DFT results

Crystal	Space group	Functional	Result
Ca3ZnGe5O14	P321	r2SCAN	⟨V_Bader⟩(Ca) 12.2 Å³; ⟨V_Bader⟩(Zn) 8.6 Å³; ⟨V_Bader⟩(Ge) 7.5 Å³; ⟨V_Bader⟩(O) 14.2 Å³
Sr₄LaMg₅	P4/mmm, #123	r2SCAN	⟨V_Bader⟩(Sr) 25.6 Å³; ⟨V_Bader⟩(La) 34.7 Å³; ⟨V_Bader⟩(Mg) 44.3 Å³
C₁₂H₁₁NO₇	P1̄, #2	r²SCAN+rVV10	⟨V_Bader⟩(C) 8.9 Å³; ⟨V_Bader⟩(H) 6.0 Å³; ⟨V_Bader⟩(O) 15.8 Å³; ⟨V_Bader⟩(N) 7.2 Å³
TiTaSe₄	C2/m, #12	r²SCAN+rVV10	⟨V_Bader⟩(Ti) 9.6 Å³; ⟨V_Bader⟩(Ta) 13.3 Å³; ⟨V_Bader⟩(Se) 27.5 Å³
BaZr2S4	Cmcm	r2SCAN	⟨V_Bader⟩(Ba) 24.4 Å³; ⟨V_Bader⟩(Zr) 13.9 Å³; ⟨V_Bader⟩(S) 26.6 Å³
Y₆Ge₂PTe₃	C2/m, #12	r²SCAN+rVV10	⟨V_Bader⟩(Y) 16.3 Å³; ⟨V_Bader⟩(Ge) 35.2 Å³; ⟨V_Bader⟩(P) 32.7 Å³; ⟨V_Bader⟩(Te) 40.2 Å³
CaSc2Zn3	P4/mmm	r2SCAN	⟨V_Bader⟩(Ca) 15.0 Å³; ⟨V_Bader⟩(Sc) 12.6 Å³; ⟨V_Bader⟩(Zn) 26.9 Å³
Y3Rh2Pd	P4/mmm	r2SCAN	⟨V_Bader⟩(Y) 14.9 Å³; ⟨V_Bader⟩(Rh) 25.9 Å³; ⟨V_Bader⟩(Pd) 26.1 Å³
Cu4SiP8	I41/a	r2SCAN	⟨V_Bader⟩(Cu) 13.5 Å³; ⟨V_Bader⟩(Si) 8.3 Å³; ⟨V_Bader⟩(P) 18.7 Å³
Cd₄Te₃O₁₁(TeO₃)	P1̄, #2	r2SCAN	⟨V_Bader⟩(Cd) 14.3 Å³; ⟨V_Bader⟩(Te) 13.3 Å³; ⟨V_Bader⟩(O) 13.4 Å³
TiSbSe₃	Pnma, #62	r²SCAN+rVV10	⟨V_Bader⟩(Ti) 10.5 Å³; ⟨V_Bader⟩(Sb) 24.9 Å³; ⟨V_Bader⟩(Se) 29.0 Å³
PtCuAl	C2/m	r2SCAN	⟨V_Bader⟩(Pt) 23.4 Å³; ⟨V_Bader⟩(Cu) 11.9 Å³; ⟨V_Bader⟩(Al) 5.4 Å³
ScHfZn₆	Amm2, #38	r2SCAN	⟨V_Bader⟩(Sc) 11.4 Å³; ⟨V_Bader⟩(Hf) 15.6 Å³; ⟨V_Bader⟩(Zn) 16.7 Å³
NaCuTiTeSe₂	P2₁/m, #11	r2SCAN	⟨V_Bader⟩(Na) 9.9 Å³; ⟨V_Bader⟩(Cu) 13.8 Å³; ⟨V_Bader⟩(Ti) 10.2 Å³; ⟨V_Bader⟩(Te) 37.2 Å³; ⟨V_Bader⟩(Se) 31.4 Å³
Nb₂S₃	P2₁/m, #11	r2SCAN	⟨V_Bader⟩(Nb) 13.1 Å³; ⟨V_Bader⟩(S) 21.6 Å³
Mg₂AuGe	P4/mmm, #123	r2SCAN	⟨V_Bader⟩(Mg) 6.0 Å³; ⟨V_Bader⟩(Au) 30.6 Å³; ⟨V_Bader⟩(Ge) 30.3 Å³
BaAgBiCl6	P-31c	r²SCAN+rVV10	⟨V_Bader⟩(Ag) 20.6 Å³; ⟨V_Bader⟩(Ba) 28.0 Å³; ⟨V_Bader⟩(Bi) 20.4 Å³; ⟨V_Bader⟩(Cl) 32.4 Å³
NdWO₄Cl	C2/m, #12	r2SCAN	⟨V_Bader⟩(Nd) 16.6 Å³; ⟨V_Bader⟩(W) 11.6 Å³; ⟨V_Bader⟩(O) 17.1 Å³; ⟨V_Bader⟩(Cl) 32.5 Å³
Rb2In2SnO6	C2/m	r2SCAN	⟨V_Bader⟩(Rb) 23.9 Å³; ⟨V_Bader⟩(In) 12.2 Å³; ⟨V_Bader⟩(Sn) 10.4 Å³; ⟨V_Bader⟩(O) 15.4 Å³
ZrZn₃	Pmmn, #59	r2SCAN	⟨V_Bader⟩(Zr) 15.8 Å³; ⟨V_Bader⟩(Zn) 16.4 Å³
BiPO4	Pmn21	r2SCAN	⟨V_Bader⟩(Bi) 17.8 Å³; ⟨V_Bader⟩(P) 2.8 Å³; ⟨V_Bader⟩(O) 15.1 Å³
ThCr2Si2-type HoIr₂Si₂	-	r2SCAN	⟨V_Bader⟩(Ho) 15.0 Å³; ⟨V_Bader⟩(Ir) 21.3 Å³; ⟨V_Bader⟩(Si) 11.7 Å³
Y₂Pd₄GaGe₃	P4̄m2, #115	r2SCAN	⟨V_Bader⟩(Y) 16.0 Å³; ⟨V_Bader⟩(Pd) 20.4 Å³; ⟨V_Bader⟩(Ga) 15.2 Å³; ⟨V_Bader⟩(Ge) 17.7 Å³
Mn₃O(PO₄)₃	P2₁/m, #11	r²SCAN+U	⟨V_Bader⟩(Mn) 7.5 Å³; ⟨V_Bader⟩(P) 2.8 Å³; ⟨V_Bader⟩(O) 14.6 Å³